Calculations on Ca$_{3}$Cs$_{2}$Cl$_{8}$ (C2/m) with DFT-HSE06 yield a calculated smallest direct band-gap energy E$_{g}$,dir of 6.69 eV and a bandgap calculated with spin–orbit coupling (SOC) of 6.57 eV.
With r²SCAN+SOC, we obtain for C$_{14}$H$_{8}$N$_{4}$S$_{6}$ (P-1) a valence-band spin splitting of 0.00 meV, a valence-band linear Rashba/Dresselhaus spin-splitting coefficient of 0.00 eV Å, a spin-splitting energy ΔE (CB) of 0.00 meV and a spin-splitting parameter α of the conduction band of 0.00 eV Å.
With DFT-r2SCAN, we obtain for AuLaSrGe (F-43m) a La 5d electron count per atom (filled states) of 2.1, an occupied La 5d band center relative to the Fermi level of -2.56 eV, a La 4f electron count per atom (filled states) of 0.2, an occupied La 4f band center relative to the Fermi level of -1.63 eV, an Au 5d electron count per atom (filled states) of 9.7 and an occupied Au 5d band center relative to the Fermi level of -4.72 eV.
With r²SCAN+U, we obtain for CrAlBi$_{2}$O$_{6}$ (R3) a pressure derivative of the band gap of -8.6 meV/GPa, a calculated volume deformation potential of the band gap a$_{V}$ of 1.14 eV, a calculated hydrostatic deformation potential of the lowest direct gap (dE/d ln V) of 1.05 eV, a relative change in magnetic moment per unit volumetric strain, (dM/M)/(dV/V) of 0.13 and a bulk modulus under hydrostatic loading of 133 GPa.